monoclinic Au$_5$Ag$_2$Cu (C2/m, monoclinic), neutral silver-on-gold antisite (Ag$_{\mathrm{Au}}$) (next to 8 Au and 4 Cu), 32-site supercell by HSE06 → electronic DOS in a window of about ±0.4 eV centered on the Fermi energy 0.242 states/eV per atom
cubic Nb$_4$InTe$_4$Se$_4$ (F$\bar{4}$3m, cubic) by HSE06 → electronic DOS in a window of about ±0.4 eV centered on the Fermi energy 0.602 states/eV per atom
B2 CoAl (Pm-3m), As substituting for Al, 1 in 16 by PBEsol → electronic DOS in a window of about ±0.4 eV centered on the Fermi energy 0.573 states/eV per atom, electron spin polarization in an energy window around E$_F$ 9.10 %, largest single-site spin moment (m$_{max}$) 0.133 μ_B
rhombohedral PtAgBi$_6$ (R$\bar{3}$, rhombohedral) by vdW-DF3-opt1 (remark: doubtful) → electronic DOS in a window of about ±0.4 eV centered on the Fermi energy 0.490 states/eV per atom
orthorhombic PdSi, nickel dopant on a palladium site (Ni$_{\mathrm{Pd}}$), 1 out of 16 by PBEsol → electronic DOS in a window of about ±0.4 eV centered on the Fermi energy 0.277 states/eV per atom
Mg2PtGaO6 (R3) by HSE06 → electronic DOS in a window of about ±0.4 eV centered on the Fermi energy 0.302 states/eV per atom
monoclinic HfTaVSi$_6$ (P2, monoclinic), scandium dopant on a tantalum site (Sc$_{\mathrm{Ta}}$), 1 out of 4 by r2SCAN → electronic DOS in a window of about ±0.4 eV centered on the Fermi energy 0.297 states/eV per atom
tetragonal V$_7$Pd (I4/mmm, tetragonal), neutral vanadium vacancy (Vac$_{\mathrm{V}}$) (next to 4 Pd and 10 V), 32-site supercell by r2SCAN → electronic DOS in a window of about ±0.4 eV centered on the Fermi energy 1.091 states/eV per atom